Calculated properties

Hg2Zn2OF6 [Fd-3m] / r2SCAN meta-GGA / occupation n_5d per Hg atom 9.9 / occupied Hg 5d band center relative to the valence band maximum -4.22 eV / occupation n_3d per Zn atom 10 / occupied Zn 3d band center relative to the valence band maximum -2.98 eV / occupation n_2p per O atom 5.1 / occupied O 2p band center relative to the valence band maximum -2.14 eV